Calculated properties

Hf3Ti3Al6C10 (hafnium titanium aluminum carbide) [P3m1, no. 156], under an applied pressure of 10 GPa
functional: r2SCAN
near-Fermi-level density of states (DOS, window half-width ≈ 0.4 eV): 0.101 states/eV per atom